First-principles data

formula, symmetry, case, method, remark, result, observed
HfSnO4, Cmmm, -, r2SCANh, -, formation energy -2.82 eV atom⁻¹, -
ordered Mg0.25Hg0.5Cd0.25S, I-42m, -, r2SCAN+rVV10, -, magnetic moment per atom 0.00 μB per atom, -
MoSi35C36, P3m1, -, HSE06, -, calculated energy band gap 2.19 eV, -
SrNi5P2(1 0 3) surface, Immm, -, r2SCAN, -, surface energy σ 1.22 J/m2, -
tetragonal BiOBr, P4/nmm, -, r2SCAN+rVV10, -, formation energy -1.29 eV atom⁻¹, "formation enthalpy -297 kJ/mol, or -1.03 eV/atom"
Ti3Si(1 1 0) surface, P4_2/n, -, r2SCAN, -, work function 3.67 eV, -
Rb3LaSb2O6, P-3m1, -, r2SCAN, -, K_0 37 GPa, -
CuMnHfS4, Imma, -, r2SCAN, -, modulus of rigidity 34 GPa; Young's modulus E 89 GPa, -
Mn3CrSe6, R-3, -, r2SCAN+rVV10, -, calculated energy band gap 0.00 eV, -
gadolinium vanadate(1 0 0) surface, I4_1/amd, "on: anion, u: V 3", r2SCAN+U with 3 eV on V, -, anion-site hydrogen adsorption energy ΔE_ads -0.50 eV, -
RuIr2, P-3m1, -, r2SCAN, -, transport spin polarization (negative if minority spins dominate) 0.00 %; smallest principal plasma frequency 8.34 eV; largest principal plasma frequency 10.07 eV; electron mean free path–resistivity product λρ_0 4.2 10⁻¹⁶ Ω m²; best-axis resistivity scaling figure of merit ρ_0 × λ 3.8 10⁻¹⁶ Ω m²; resistivity scaling figure of merit ρ_0 × λ (worst axis) 5.4 10⁻¹⁶ Ω m², -
ordered Ta0.5Nb0.5S2(0 0 1) surface, Pm, -, optB86b-vdW, -, surface energy σ 0.22 J/m2, -
Fe3PtSb8, P2/m, -, r2SCAN, the magnetic order is undecided, highest magnetic moment on any atom 2.09 Bohr magnetons; magnetic polarization J 0.00 T; abs(P(E_F)) 0.00 %; energy of the lowest non-ferromagnetic order relative to the ferromagnetic state -22 meV per magnetic atom, -
Ag16Cu8MoP7Se32, P1, -, r2SCAN, the magnetic order is undecided, highest magnetic moment on any atom 0.68 Bohr magnetons; magnetic polarization J 0.01 T; energy of the lowest non-ferromagnetic order relative to the ferromagnetic state 0.0 meV per magnetic atom, -
Ba2NdV3O11, P2_1/c, -, "HSE06 (on a learned potential's structures, which DFT didn't relax again where its forces were small, with any size correction from that potential's own relaxations, and in HSE06's lattice)", -, HSE06 hydrogen interstitial migration energy for three-dimensional diffusion 0.792 eV, -
orthorhombic nickel diselenide, -, -, r2SCAN, -, D_calc 6.42 g/cc; ΔE vs. competing phases -32 meV per atom; cohesive energy 3.56 eV atom⁻¹, "density 6.72 g/cm³ (kullerudite, calculated from X-ray cell)"